We ran r²SCAN+rVV10 on the band of the O-H stretch of hydrogen-bonded OH bonded to Hf and Si (one mode per cell) at the reacting site after the step Hf-O-H* + InMe3 → Hf-O-InMe2* + CH4 (earlier: HfCl4 binds at O-H and loses Cl as HCl, then H2O replaces the grafted group's Cl with OH, releasing HCl (three times)) on OH-terminated α-cristobalite SiO2(101) with 4.9 single Si-OH groups per nm² (1.6 nm² cell) (remark: not checked against measurements; the product may have lower forms) and found that its integrated IR absorption intensity per cell, polarised along the surface normal is 26 km/mol.
When a free-standing (211) film of 5 cation layers cut from antipolar orthorhombic (Pbca) HfO2 (indexed on a 10.0 × 5.2 × 5.0 Å cell, with 4 × (O replaced by 2 F) on each face per 89 Å² cell) is calculated with r²SCAN+rVV10 (remark: the same calculation in HSE06 missed its lab check; the k-mesh can miss a band edge), the ionisation energy from the bulk band edge (mean of both faces) is 8.37 eV.